compound	space group	method	refractive index for 589 nm light polarised normal to the c axis	c-axis refractive index at 589 nm	expt.
Na2TiSi4O11	#87	r2SCAN shifted to the HSE06 gap	1.64	1.81	refractive index = 1.612 (narsarsukite, at 589 nm, tetragonal)